Calculated properties

* amorphous InGaZnO4, O atom (bonded to 1 In, 1 Ga and 2 Zn; 2.97 Å from the defect) at interstitial H (charge +1; as a hydroxyl; nearest metals Ga at 2.3 Å, Ga at 2.4 Å, Zn at 2.6 Å, Zn at 2.6 Å and Ga at 2.9 Å): HSE06 on r²SCAN geometries (remark: such values missed their lab check; a learned potential made the glass) quadrupole coupling C_Q of ¹⁷O -2.55 MHz
* two-atom system of uncharged Cr and Zr in free space, lowest state found, head-on (180° c.m. scattering), c.m. energies: scalar-relativistic CCSD(T) (remark: not checked against measurements; less sure, as one determinant describes the pair poorly) distance of closest approach (at 1 eV) 1.655 Å, distance of closest approach (at 3 eV) 1.560 Å
* gas-phase ion-pair formation e⁻ + Ta(OMe) → Ta⁺ + OCH3⁻ + e⁻: r²SCAN-D4//ωB97X-D3(BJ) (remark: not checked against measurements; an atom's spin-orbit lowering may be too small) thermochemical threshold energy at 0 K 10.15 eV
* TiO2 in the anatase structure, I41/amd phase under 0% (100) epitaxial strain, crystallographic axes of ideal anatase: DFT-LDA (remark: the same calculation in r2SCAN+rVV10 missed its lab check; r2SCAN+rVV10 missed a lab check of how strain shifts anatase's soft mode) soft-mode frequency along a 240 cm-1, soft-mode frequency along b 240 cm-1, soft-mode frequency along c 347 cm-1, soft-mode share of the ionic permittivity along a 0.76, soft-mode share of the ionic permittivity along b 0.76, soft-mode share of the ionic permittivity along c 1
* amorphous SiO2 with 4.1 OH/nm², reaction O-Si(SiCl3)Cl2* + H2O → O-Si(SiCl3)Cl(OH)* + HCl (co-reactant's ligand exchange; following O-H* + Si2Cl6 → O-Si(SiCl3)Cl2* + HCl; the grafted Si is bonded to one O of the surface; SiCl3 = trichlorosilyl), 1.45 nm² surface cell: ωB97M-V//r²SCAN+rVV10 with a CCSD(T) cluster correction (remark: r2SCAN+rVV10 missed its lab check on barriers; a higher saddle may lie on the way; one patch of a glass that a learned potential made) activation barrier (from the adsorbed state) 0.76 eV, transition-state energy (relative to the separated reactants) 0.27 eV, reverse barrier (from the adsorbed products) 0.76 eV
* gas-phase dissociative electron attachment e⁻ + SnH(NMe2) → SnH + NMe2⁻: r²SCAN-D4//ωB97X-D3(BJ) (remark: not checked against measurements) thermochemical threshold energy at 0 K 2.15 eV
* cubic boron nitride, interstitial molybdenum atom: HSE06 hybrid DFT (remark: a lower state may be missing; less sure for a partly filled d or f shell; a charge may not be stable; the host's gap may be too narrow; this method missed its lab check) transition level above valence band (+3/+2) 1.48 eV, transition level below conduction band (+3/+2) 4.31 eV
* bare TiN(100) slab, reaction Ru(tmm)(CO)3 → Ru(tmm)(CO)2* + CO* (Ru(tmm)(CO)3 = tricarbonyl(trimethylenemethane)ruthenium), supercell area 1.16 nm², p_gas = 10 Pa: transition-state theory on optB88-vdW//r²SCAN+rVV10 (remark: r2SCAN+rVV10 missed its lab check on sticking probabilities) Arrhenius activation energy of the reaction from the adsorbed state (250 °C) 0.66 eV, log10 of the rate constant of the reaction from the adsorbed state in s⁻¹ (250 °C) 6.7, log10 of the reverse rate constant in s⁻¹ (250 °C) 3.8, log10 of the forward rate per site in s⁻¹, ignoring the reverse reaction (250 °C) 3.1